DFT results

PET-OMat-S+D3(BJ) (machine-learned potential) predicts that ZrMnRhGe [F-43m] has a Voigt–Reuss–Hill shear modulus of 87.28 GPa, a Young's modulus (Voigt–Reuss–Hill average) of 227.8 GPa, an elastic tensor component C11 of 342.6 GPa, an elastic tensor component C12 of 120.4 GPa, an elastic tensor component C44 of 74.21 GPa and a polycrystalline Poisson's ratio ν (Hill average) of 0.305.
MACE-MPA-0 (machine-learned potential) gives monoclinic BaSi4O9 [C2] a Voigt–Reuss–Hill shear modulus of 62.94 GPa, a Young's modulus (Voigt–Reuss–Hill average) of 164.6 GPa, a polycrystalline Poisson's ratio ν (Hill average) of 0.307, a longitudinal wave velocity of the polycrystalline aggregate of 7.549 km/s, an aggregate shear-wave velocity VS of 3.981 km/s and a Debye temperature (elastic) of 582.8 K.
SevenNet-0 (machine-learned potential) predicts that rhombohedral Zr3Ge2SiN8 [R3m] has a Voigt–Reuss–Hill shear modulus of 70.72 GPa, a Young's modulus (Voigt–Reuss–Hill average) of 190.5 GPa, an elastic tensor component C11 of 294.3 GPa, an elastic tensor component C12 of 167.1 GPa, an elastic tensor component C13 of 144.7 GPa and an elastic tensor component C33 of 370.9 GPa.
r²SCAN gives BaCaPt [P4/nmm] a Voigt–Reuss–Hill shear modulus of 11.78 GPa, a Young's modulus (Voigt–Reuss–Hill average) of 31.90 GPa, an elastic tensor component C11 of 55.39 GPa, an elastic tensor component C12 of 20.39 GPa, an elastic tensor component C13 of 31.98 GPa and an elastic tensor component C33 of 48.84 GPa.